DFT results

Calculations on the point defect B<sub>i</sub> in tantalum heminitride (Ta<sub>2</sub>N) (#162) (most stable site, B takes a site of N and pushes that atom out, B next to 6 Ta, host N displaced off the lattice sites) with r2SCAN yield a QTAIM atomic charge q(B) of -1.76 e and a B Bader volume of 11.0 Å3.